Compound, Space group, System, Method, Electron work function [eV], experimental value
B31 NiSi (111) surface, -, spin-paired calculation, DFT (r2SCAN), 4.73, NiSi (Pnma): work function = 4.84 eV (approximate value)
Y2Cu2Ag intermetallic, #65, (010) surface, DFT (r2SCAN), 3.72, -
Ce3Rh4Si4 (cerium rhodium silicide), #71, (103) surface, DFT (r2SCAN), 3.21, -
TaFePt2 intermetallic, #139, (213) surface, DFT (r2SCAN), 4.76, -
Sr8Pd23NbO32 (strontium palladium niobium oxide), #44, (010) surface, DFT (r2SCAN), 3.44, -
Hf2Cu2Ga3, Cmcm, (010) surface, DFT (r2SCAN), 4.45, -
HfNi3, R-3m, "(02-21) surface, no spin", r2SCAN+rVV10, 4.52, -
HfZr4O (hafnium zirconium oxide), #15, (40-1) surface, r2SCAN+rVV10, 3.41, -